First-principles data

When LiZrPd2 (P63/mmc) is calculated with HSE, the elastic constant C33 is 214.8 GPa, the elastic constant C44 is 41.45 GPa, the Poisson's ratio (Hill average) is 0.343, the longitudinal speed of sound in a polycrystal is 4.723 km/s, the transverse speed of sound in a polycrystal is 2.308 km/s and the elastic Debye temperature is 302.8 K. We ran SevenNet-0 (machine-learned potential) on Hf2Ru3N5 (I4/mmm, tetragonal) and found that its formation energy is -0.4 eV/atom. When CdZn3Se2Te2 (Pmm2) is calculated with WC, the electron effective mass is 0.07 m_e. We ran EAM (force field) on Pd3PtCu4 (P4/mmm, tetragonal) (P4/mmm ordering, 33% unlike pairs) and found that its volume is 13 Å³/atom. When Zn3PrBi2 (P-3m1) is calculated with GGA-PBEsol, the lattice constant a is 4.916 Å, the lattice constant c is 6.429 Å, the density is 9.318 g/cm³, the mean distance to the nearest neighbour is 2.961 Å, the shortest distance from Zn to its first shell of neighbours is 2.854 Å and the longest distance from Zn to its first shell of neighbours is 3.449 Å. When ordered Hf0.5Zr1.5MoSi2 (Amm2, orthorhombic) is calculated with HSE12, the volume is 17 Å³/atom. When Cd6Se5Te (P-3m1, trigonal) is calculated with rMS-RPBEl (remark: doubtful: it includes the strain energy of another functional's geometry), the formation energy is -0.4 eV/atom. When ordered CdSe0.2Te0.8 (I-4, tetragonal) ([110]–[001] shear strain: +4.5%) is calculated with r²SCAN, the mean distance to the nearest neighbour is 2.750 Å, the shortest distance from Cd to its first shell of neighbours is 2.670 Å and the longest distance from Cd to its first shell of neighbours is 2.858 Å. When WHf2VO8 (P2/m) (on the lattice of WTi2VO8) is calculated with PBEsol+DMFT (remark: doubtful: the run may have ended in a false, metastable or unconverged electronic or spin state), the largest lasting moment of a d shell in the paramagnet is 2.814 μB and the largest instantaneous moment of a d shell is 2.969 μB. We ran LDA on WRu2Zn (P4/mmm, tetragonal) and found that its formation energy is -0.1 eV/atom. We ran GGA-PBEsol on Mo3Co2Cu3 (R32, rhombohedral) and found that its elastic constant C33 is 324.7 GPa, its elastic constant C44 is 59.19 GPa, its Poisson's ratio (Hill average) is 0.366, its longitudinal speed of sound in a polycrystal is 5.563 km/s, its transverse speed of sound in a polycrystal is 2.560 km/s and its elastic Debye temperature is 366.9 K. When RuAl5 (P4/mmm, tetragonal) is calculated with PET-OMat-S (machine-learned potential), the shear modulus (Hill average) is 29.94 GPa, the Young's modulus (Hill average) is 80.81 GPa, the elastic constant C11 is 152.5 GPa, the elastic constant C12 is 96.36 GPa, the elastic constant C13 is 82.55 GPa and the elastic constant C33 is 78.50 GPa.